{"compound": "Al in hcp Ru at the symmetric tilt grain boundary with boundary plane (11-21) and rotation axis [1-100]", "system": "substituting for Ru on the boundary plane, one solute atom per 0.84 nm²", "method": "r2SCAN meta-GGA", "remark": "this method missed its lab check", "segregation energy from a substitutional site in bulk Ru (negative if bound) [eV]": -0.52}